Calculated properties

r²SCAN predicts that V_O+H+F near the interface of amorphous HfO<sub>2</sub> on amorphous In<sub>2</sub>O<sub>3</sub> (0.6 Å from interface 1 on the amorphous In<sub>2</sub>O<sub>3</sub> side) (remark: one site in one model; a lower structure may be missing; its depth differs with its charge; not checked against measurements) has a ΔE<sub>pass</sub> vs. gas-phase H<sub>2</sub> and F<sub>2</sub> molecules, negative if exothermic, E<sub>F</sub> at the mid-gap of a-In<sub>2</sub>O<sub>3</sub> of -5.02 eV and a passivation reaction energy (negative if exothermic) from HF (Fermi level at mid-gap of amorphous In2O3) of -2.20 eV.